First-principles data

compound	symmetry	case	functional	remark	result
ordered Hf$_{0.5}$Zr$_{0.5}$O$_{2}$	No. 7	nitrogen atom occupying an oxygen lattice site, on the O site with 2 Hf + 1 Zr neighbours at a mean 2.11 Å, net spin 1 μB at charge +2 and 0 μB at charge +1, in a metastable form at charge +2	HISS + one-dimensional multiphonon theory with HSE06 coupling	the host also self-traps holes; other routes probably dominate; such values missed their lab check badly, and real capture can be far faster	hole trapping cross-section at 300 K, direct multiphonon mechanism, trap charge +1 before capture 1.7e-19 cm²
β-Ga$_{2}$O$_{3}$	-	carbon-hydrogen pair (C$_{\mathrm{O}}$–H$_{\mathrm{i}}$), on the O site with 3 Ga neighbours at a mean 1.91 Å, net spin 0 μB at charge +3 and 1 μB at charge +2, in a metastable form at charge +3	HSE06 + one-dimensional multiphonon theory	it has rearranged away from the named sites; one charge is never the lowest (negative U); the host also self-traps holes; the repulsion is overstated; such values missed their lab check badly, and real capture can be far faster	hole trapping cross-section at 300 K, direct multiphonon mechanism, trap charge +2 before capture 4e-23 cm²; hole trapping cross-section at 450 K, direct multiphonon mechanism, trap charge +2 before capture 6.4e-22 cm²; direct multiphonon rate coefficient for hole capture at T = 300 K into the defect with initial charge q = +2 2.4e-16 cm³/s; local Arrhenius activation energy of the cross-section for capturing a hole at charge +2, near 300 K 0.19 eV